a Si dangling bond (backed by three Si) near the interface of HfO2/SiO2 on Si(001) (model 2), 0.6 Å into the Si from interface 1, the upper (001) face of Si against SiO2, total charge 0, reaction: Si• + H2 → Si-H + H
functional: r2SCAN meta-GGA
remark: one path at one site in one model; the end is hardly a minimum; the products have a lower arrangement; the same calculation in HSE06 missed its lab check
final-state energy on the reaction path, measured from the unreacted neutral dangling bond and isolated H2: 1.11 eV

a Si dangling bond (backed by two C and one N) near the interface of nitrided SiO2 on 4H-SiC(11-20), 0.6 Å into the 4H-SiC from interface 2, total charge 0, reaction: Si• + H2 → Si-H + H
functional: r2SCAN+rVV10
remark: one path at one site in one model; the end was held apart, and is no minimum; the same calculation in HSE06 missed its lab check
final-state energy on the reaction path, measured from the unreacted neutral dangling bond and isolated H2: 0.74 eV

SiO2 on Si0.75Ge0.25(110) strained to Si, Si dangling bond (backed by three Si, a centre of the Pb family) near the interface, 0.9 Å into the Si0.75Ge0.25 from interface 1, total charge 0, reaction: Si• + H2 → Si-H + H
functional: HISS
remark: one path at one site in one model; the released atom ends up bonded, not free; the products have a lower arrangement; the same calculation in HSE06 missed its lab check
final-state energy on the reaction path, measured from the unreacted neutral dangling bond and isolated H2: 0.43 eV

near-interface dangling-bond defect on a Si atom bonded to three O atoms, in SiO2 on (001) silicon (model 2), 2.6 Å into the amorphous SiO2 from interface 1, total charge 0, reaction: Si• + H2 → Si-H + H
functional: RPBE
remark: one path at one site in one model; the products have a lower arrangement; the same calculation in HSE06 missed its lab check
final-state energy on the reaction path, measured from the unreacted neutral dangling bond and isolated H2: 0.90 eV